According to DFT (PBEsol), WAl<sub>12</sub> in #204 has an average DOS within approximately ±0.4 eV of the Fermi level of 0.325 states/eV per atom.

At the DFT (PBEsol) level, Zr3Al3C5 in P63/mmc (-3% biaxial strain in the (10-10) plane) shows an average DOS within approximately ±0.4 eV of the Fermi level of 0.096 states/eV per atom, an E<sub>strain</sub> of 32.59 meV atom⁻¹ and an average in-plane stress (σ<sub>xx</sub> + σ<sub>yy</sub>)/2 (tensile > 0) of -14.83 GPa.

According to DFT (PBEsol), hcp nickel in #194 (spin-unpolarized) (remark: doubtful) has an average DOS within approximately ±0.4 eV of the Fermi level of 2.241 states/eV per atom.

According to DFT (PBEsol), HfWTi<sub>2</sub>O<sub>8</sub> in #25 ((001)-plane biaxial strain: +1.5%) has an average DOS within approximately ±0.4 eV of the Fermi level of 0.147 states/eV per atom, an E<sub>strain</sub> of 4.008 meV atom⁻¹ and an average in-plane stress (σ<sub>xx</sub> + σ<sub>yy</sub>)/2 (tensile > 0) of 2.455 GPa.